DFT results

formula	space group	method	D_calc [g/cm^3]	energy relative to the most stable decomposition products [meV atom⁻¹]	cohesion energy [eV per atom]
Cs5SnP3	P21/c	DFT-r2SCAN	4.27	23	2.34